DFT results

Calculations on the (010) surface of Ca2MgRuO6 in P21/c (ending in O over O) with DFT (r2SCAN) yield a displacement of surface oxygen atoms away from the middle of the slab of -0.19 angstrom.

Calculations on Sc on Hf's site next to Si on Hf's site in monoclinic HfO2 in P21/c with hybrid DFT (HSE06) (remark: some electrons of Sc_Hf–Si_Hf(-3) may be the host's own) yield a total magnetic moment in charge state -3 of 0 μB.

Calculations on the (101) surface of barium niobium oxide (Ba2Nb5O9) in No. 123 (outermost layer a half-occupied layer of NbO, subsurface BaNbO) with DFT (r2SCAN) yield a work function of 2.47 eV.

Calculations on a lanthanum atom occupying a strontium lattice site in strontium tin vanadium oxide (SrSnV2O8) in No. 15 with r²SCAN with HSE06 band edges (remark: further charges may be stable) yield a (+1/0) charge transition level above the VBM of 3.71 eV and a (+1/0) charge transition level below the CBM of 1.15 eV.

With DFT (r2SCAN), we obtain for the (001) surface of LaIr2SnP in P4/nmm (ending in half a plane of La over Ir) a work function of 2.36 eV.

Calculations on the (001) surface of silver nickel oxide (Ag2NiO2) in No. 12 (outermost layer Ag, subsurface O) with DFT (r2SCAN) yield a local moment on the nickel atoms nearest the surface of 0.85 μB.

Calculations on an antimony substitutional neighboring nitrogen in an interstitial position in diamond cubic Si with hybrid DFT (HSE06) yield a binding energy of the complex (energy released on pairing) for p-type limit, EF = Ev of 0.00 eV, a binding energy of the complex (energy released on pairing) for EF = Ev + Eg/2 of 0.50 eV, a binding energy of the complex (energy released on pairing) for n-type limit, EF = Ec of 0.79 eV and a binding energy of the complex (energy released on pairing) for neutral pair from neutral constituents of 1.07 eV.

With DFT (r2SCAN), we obtain for Cu and Si on each other's sites in Cu8Si in I4/mmm (charge: 0) a site-exchange energy for two neighboring atoms of -0.04 eV.

With hybrid DFT (HSE06), we obtain for a zinc atom occupying an indium lattice site neighboring a phosphorus monovacancy in zinc-blende InP (remark: shallow levels aren't counted) a highest stable charge state of 2 e and a lowest stable charge state of 0 e.

Calculations on a scandium monovacancy in yttrium scandium oxide (Y3ScO6) in No. 148 (3b (0 0 0.5), allowed μi giving the lowest defect E_form) with r²SCAN with HSE06 band edges yield a formation energy E_f of the defect with charge +3 for a Fermi level at the top of the valence band of 4.63 eV, a formation energy E_f of the defect with charge +2 for a Fermi level at the top of the valence band of 4.88 eV, a formation energy E_f of the defect with charge +1 for a Fermi level at the top of the valence band of 5.65 eV, a formation energy E_f of the defect with charge 0 for a Fermi level at the top of the valence band of 6.74 eV, a formation energy E_f of the defect with charge -2 for a Fermi level at the top of the valence band of 9.57 eV and a formation energy E_f of the defect with charge -3 for a Fermi level at the top of the valence band of 11.61 eV.

Calculations on a fluorine atom occupying an oxygen lattice site neighboring a lithium atom occupying a magnesium lattice site in rock-salt MgO with PBE0 yield a binding energy of the complex (energy released on pairing) for F_O• + Li_Mg′ ⇌ (F_O–Li_Mg)× of 0.77 eV.

Calculations on a sulfur monovacancy in platinum sulfide (PtS2) in No. 166 with DD-RSH-CAM yield a (+1/0) charge transition level above the VBM of 0.34 eV, a (+1/0) charge transition level below the CBM of 1.38 eV, a (0/-1) charge transition level above the VBM of 1.10 eV, a (0/-1) charge transition level below the CBM of 0.62 eV, a (-1/-2) charge transition level above the VBM of 1.60 eV and a (-1/-2) charge transition level below the CBM of 0.12 eV.

With r²SCAN+rVV10, we obtain for In and Se on each other's sites in β-InSe in P63/mmc (charge: 0) (remark: ends as another defect, in which an exchanged atom lies far from the site that it was given) a site-exchange energy for two neighboring atoms of 4.80 eV.

Calculations on hafnium zirconium sulfide (Hf3ZrS8) in No. 166 with r²SCAN+rVV10 with HSE06 band edges (remark: only lower bounds) yield a p-type doping limit above the VBM of 0.55 eV and an n-type Fermi-level limit below the conduction band edge of -0.86 eV.

Calculations on nickel in an interstitial position in molybdenite (MoS2) in No. 194 (under the most favorable growth conditions for the defect) with r²SCAN+rVV10 with HSE06 band edges (remark: further charges may be stable) yield a formation energy E_f of the defect with charge +2 for a Fermi level at the top of the valence band of 0.58 eV, a formation energy E_f of the defect with charge +1 for a Fermi level at the top of the valence band of 0.17 eV and a formation energy E_f of the defect with charge 0 for a Fermi level at the top of the valence band of 0.34 eV.

With r²SCAN with HSE06 band edges, we obtain for copper in an interstitial position in Si5O(PO4)6 in No. 148 a no. of unpaired electrons for defect charge +2 of 1, a no. of unpaired electrons for defect charge +1 of 0.00 and a no. of unpaired electrons for defect charge -1 of 0.00.

With DFT (r2SCAN), we obtain for the (101) surface of calcium cobalt nickel silicide (CaCoNiSi2) in No. 119 (outermost layer Ni, subsurface Si) a work function of 4.96 eV.

Calculations on a β-TaRu(100) slab (outermost layer a half-occupied layer of Ru, subsurface Ta) with DFT (r2SCAN) yield a work function of 4.01 eV.

Calculations on a neodymium atom occupying a magnesium lattice site in wurtzite MgTe in No. 186 with r²SCAN+rVV10 with HSE06 band edges (remark: further charges may be stable) yield a number of unpaired spins in the +1 charge state (4f electrons not counted) of 0.00 and a number of unpaired spins in the 0 charge state (4f electrons not counted) of 1.

With DFT (r2SCAN), we obtain for an intermetallic HoCu4Ag(110) slab in No. 216 (outermost layer 2 Cu, subsurface HoCu2Ag and, on the other side, outermost layer HoCu2Ag, subsurface 2 Cu) a surface energy averaged over both terminations of 1.66 J m⁻² and a mean tensile surface stress averaged over in-plane directions of 0.9 N/m.

Calculations on a NaTbP2S6(011) slab in No. 2 (outermost layer S, subsurface Na) with DFT (r2SCAN) yield an E_surf of 0.15 J m⁻².

Calculations on Cr on Cd's site in wurtzite CdSe in P63mc with r²SCAN+rVV10 with HSE06 band edges yield a (+2/+1) charge transition level above the VBM of 0.11 eV, a (+2/+1) charge transition level below the CBM of 1.48 eV, a (+1/0) charge transition level above the VBM of 0.73 eV and a (+1/0) charge transition level below the CBM of 0.85 eV. In experiments on CdSe (P63mc), the defect level above the valence band is 0.64 eV (for Cr, single donor (0/+)) and the defect level above the valence band is 0.64 eV (for Cr, donor (0/+), substitutional on cation site). In experiments on CdSe (phase not stated), the defect level below the conduction band is 1.25 eV (for Cr, 80 K, deep donor, ionization of Cr2+) and the defect level below the conduction band is 1.25 eV (for Cr, 80 K, deep donor, Cr2+(d4) ionisation).

Calculations on the (100) surface of potassium molybdenum oxide (K2Mo2O7) in No. 2 (outermost layer O, subsurface O and O, from the bulk band edges) with hybrid DFT (HSE06) yield an ionization potential of 8.30 eV.

With DD-RSH-CAM, we obtain for a fluorine atom occupying a sulfur lattice site in hafnium sulfide (HfS3) in No. 63 (4c position, (x, y, z) = (0, 0.72, 0.25)) a (+1/-1) charge transition level above the VBM of 1.62 eV and a (+1/-1) charge transition level below the CBM of 0.48 eV.